First-principles data

Calculations on a C atom (in C8H13HfO; bonded to 3 C and Hf) of the adsorbed product of the step O-H* + Hf(MeCp)2Me(OMe) → O-Hf(MeCp)Me(OMe)* + MeCpH on OH-terminated m-HfO$_2$($\bar{1}$11) (terminal OH: 2.3 nm⁻², bridging OH: 2.3 nm⁻²) (surface concentration Γ = 0.76 nm⁻²) with HSE06 ΔSCF on r2SCAN+rVV10 geometries (remark: not checked against measurements; the product may have lower forms) yield a core-level C 1s binding-energy shift (relative to C bonded to 3 C and Hf in gaseous Hf(MeCp)2Me(OMe)) of -0.17 eV.

With HSE, we obtain for a Zr atom (bonded to 6 O at 2.03 to 2.49 Å and 1 N at 2.06 Å; bonded to the added N; 1.4 Å into the orthorhombic Hf0.5Zr0.5O2 from the interface) at an O vacancy with added N (charge -1; 0.3 Å into the orthorhombic Hf0.5Zr0.5O2 from the interface) in a stack of orthorhombic Hf0.5Zr0.5O2(100) on amorphous SiO2 (remark: one small model of the interface; the alloy is an ordered stand-in) a ground-state intrinsic atomic orbital charge q$_{IAO}$ of Zr of 1.56 e.

With HSE, we obtain for a Si-for-Zr substitution next to an O vacancy in monoclinic zirconia (space group P2$_1$/c, monoclinic) (charge -1, spin 1/2, on the O site with 3 Zr at a mean 2.09 Å, about C1 symmetry, nucleus: O with 3 Zr at 2.06 to 2.12 Å, 2.89 Å from the atom with the most spin) a N$_p$↑ − N$_p$↓ in the atom's PAW sphere of 0.015 electrons.

Calculations on the reaction O-SiMe2(OMe)* + H2O → O-SiMe2(OH)* + MeOH (co-reactant's ligand exchange; following O-H* + SiMe2(OMe)2 → O-SiMe2(OMe)* + MeOH; the grafted Si is bonded to one O of the surface) on (101) face of α-cristobalite (SiO$_2$) bearing 4.9 single silanols (≡Si–OH) per square nanometre (simulation box cross-sectional area: 1.63 nm2) with r2SCAN+rVV10 yield an E$_{HOMO}$ − E$_{vac}$ of the slab after the reaction step with any gaseous product removed of -7.58 eV, an E$_{LUMO}$ − E$_{vac}$ of the slab after reaction, with any gaseous byproduct removed of -1.34 eV and a net change over the step in the simulation cell's out-of-plane dipole (positive outwards, initial surface to final surface, any gas-phase product removed) of -0.17 e Å.

Calculations on a Co interstitial in diamond cubic silicon (charge 0, spin 1/2, about D3d symmetry, nucleus: Si with 1 Co at 2.33 Å and 4 Si at 2.33 to 2.43 Å, 2.33 Å from the atom with the most spin, mean of 6 alike) with HSE (remark: not HSE06's ground state; the isotropic part lacks core polarization) yield a ²⁹Si principal hyperfine coupling constant (smallest in magnitude) of 12.3 MHz, a middle principal silicon-29 HFC value by magnitude of 13.8 MHz and a largest-magnitude principal value of the ²⁹Si hyperfine tensor of 13.9 MHz.

With r2SCAN on HSE06 geometries, we obtain for a La-for-Hf substitution next to a Ti-for-Hf substitution in hafnon (hafnium silicate) (charge +1, spin 1, about C1 symmetry, nucleus: La with 8 O at 2.31 to 2.46 Å, part of the defect, 4.83 Å from the atom with the most spin) a net unpaired spin inside the atomic Voronoi polyhedron of 0.011 electrons.

With RPBE//r2SCAN+rVV10, we obtain for the ligand transfer F* + AlCl(CH3)2 → CH3* + AlFCl(CH3), which hands CH3 to a top Sn atom (originally bonded to 6 F) on SnF$_4$ (001) (periodic surface cell, 1.65 nm² in area) (remark: r2SCAN+rVV10 missed its lab check on barriers; a higher saddle may lie on the way; the barrier may be largely the molecule's release from another site) a barrier height measured from the adsorbed state of 0.67 eV, an energy of the TS referenced to the separated reactants of 0.89 eV, an energy barrier of the back reaction from the adsorbed products of 2.68 eV and an overall energy barrier, desorption included (largest energy rise from any state to any later state) of 0.89 eV.

Calculations on a surface Ta atom (bonded to 5 N, and to C of the adsorbate; 0.6 Å below the adsorbate-free surface's top heavy atom; one of 3 alike) beside intact adsorbed hexafluorobutadiene on bare cubic TaN(100), distorted (coverage 0.65 per nm²) with r2SCAN+rVV10 (remark: the thin slab distorts; the surface is metastable, as it has a lower form; at best metastable, as a reacted form is lower) yield a shortest Ta–N bond length of 2.20 angstrom, a longest Ta–N bond of 2.30 angstrom and a surface–adsorbate Ta–C bond length of 2.28 angstrom.

With RPBE on rescaled r2SCAN geometries, we obtain for a freestanding 1.34-nm-thick (0001)-oriented thin film of rhenium (space group P6$_3$/mmc, hexagonal) (6-monolayer film, J ∥ [1$\bar{1}$00], 300 K) (remark: not checked against measurements) a ballistic-limit G/W (chemical potential shift Δμ = -0.2 eV) of 24.7 G₀/nm, a ballistic-limit G/W (chemical potential shift Δμ = -0.1 eV) of 22.5 G₀/nm, a ballistic-limit G/W (chemical potential shift Δμ = +0.1 eV) of 18.3 G₀/nm and a ballistic-limit G/W (chemical potential shift Δμ = +0.2 eV) of 16.3 G₀/nm.

Calculations on a C atom (bonded to 2 H and 2 C; one of 2 alike) of intact adsorbed Ru(EtCp)2 on bare Si0.5Ge0.5(100), with buckled dimers (p(2×2)) (coverage 0.82 per nm²) with HSE06 ΔSCF on r2SCAN+rVV10 geometries (remark: not checked against measurements; one random arrangement of the alloy; partly dissociated, with a bond stretched by over 18%) yield a core-level C 1s binding-energy shift (relative to C bonded to 2 H and 2 C in gaseous Ru(EtCp)2) of -0.40 eV.

With r2SCAN on r2SCAN+rVV10 geometries, we obtain for a surface Ir atom (bonded to 9 Ir, and to Ru of the adsorbate; level with the adsorbate-free surface's top heavy atom; one of 4 alike) beside the adsorbed product of the step Ru(EtCp)2 → Ru(EtCp)* + EtCp* on clean Ir(111) (surface concentration Γ = 0.98 nm⁻²) (remark: the product may have lower forms) an Ir Bader charge (ground state) of -0.09 e, a Q$_{Bader}$ of Ir (final state, incl. core-hole charge) of -0.24 e and a spread of the Ir 4f7/2 initial-state shifts across like atoms (highest minus lowest) of 0.34 eV.

With harmonic transition-state theory on r2SCAN+rVV10//rev-vdW-DF2, we obtain for the reaction Ru(PhEt)(chd)* → Ru(chd)* + PhEt* on Ru(10-15) precovered with 11.8 H per nm² (1.69 nm² cell, PhEt: ethylbenzene, chd: 1,3-cyclohexadiene) (remark: the same calculation in rev-vdW-DF2 missed its lab check on clean surfaces' barriers; an adsorbate's ring lies on the surface, and has nearly left its metal; the barrier may be too high, as the path starts above the reactants' lowest state; may be too fast, as any rise to the separated fragments isn't counted) a log10 k$_{fwd}$ (s⁻¹) at 200 °C of 7.0, a log10 k$_{fwd}$ (s⁻¹) at 300 °C of 8.1 and a log10 k$_{fwd}$ (s⁻¹) at 400 °C of 8.8.

Calculations on a F-for-O substitution next to a Zr-for-Al substitution in sapphire (alumina) (ground-state structure at each charge state q) with HSE (remark: the spin is unsure; the supercell may bias an open shell's anisotropy; a charge isn't stable at this strain; not checked against measurements) yield a (+1/0) charge transition level above the VBM at +2% biaxial strain in the (001) plane of 6.450 eV.

Calculations on an extra Ag atom in hydrogenated amorphous carbon (a-C:H) with 36% H (charge -1, Fermi level at mid-gap, mean over cells' lowest sites) with r²SCAN (remark: not checked against measurements; the glass is a bond-switching model; the glass settled further in some cells) yield a formation energy in the Ag-rich limit (bulk Ag reference) of 2.92 eV and an E$_{sol}$ vs. isolated Ag atom of 0.05 eV.

Calculations on a top Ga atom (originally bonded to 6 F) carrying 1 TMEDA (TMEDA = tetramethylethylenediamine) on sixfold-coordinated site on GaF$_3$(01$\bar{1}$2) (periodic surface cell, 2.01 nm² in area) with r2SCAN+rVV10 yield a q$_{Bader}$(Ga) of 2.15 e, a total ligand charge from Bader analysis of 0.46 e, an outward atomic displacement of Ga of 0.03 angstrom, a shortest surface bond of the Ga atom of 1.86 angstrom and a number of bonds still linking the Ga atom to the surface of 5.

With PBEsol ΔSCF on r2SCAN+rVV10 geometries, we obtain for a B atom (bonded to 3 Cl, and to O of the surface) of intact adsorbed BCl3 on AlN(10$\bar{1}$0) with one OH on each surface Al atom and one H on each surface N atom (surface concentration Γ = 1.08 nm⁻²) (remark: its lab check passed, but had no case like this; the surface is metastable, as it has a lower form; a bond of the surface opens) an E$_B$(B 1s) (adsorbate-free surface E$_{vac}$ = 0, calibrated to one experimental line) of 197.04 eV.